Formula & Case & Method & Remark & Bader charge of C (ground state) [e] & Bader charge of C (with the core hole, counting its charge) [e] & Adsorbate's gain of Bader electrons with the core hole (which overstates the charge transfer) & Range of the initial-state C 1s shifts over the like atoms (highest less lowest) [eV] \\
\hline
α-cristobalite SiO2(101) with 4.9 single silanols per nm² & C atom (in C6H16MoN3; bonded to 3 H and C; one of 3 alike) of the adsorbed product of the step O-Mo(NtBu)2(NMe2)* → O-Mo(NtBu)(NMe2)(NH)* + Me2C=CH2 (earlier: Mo(NtBu)2(NMe2)2 binds at O-H and loses NMe2 as HNMe2), coverage 0.61 per nm² & r2SCAN on r2SCAN+rVV10 geometries & the product may have lower forms & -0.01 & -1.08 & 0.09 & 0.24 \\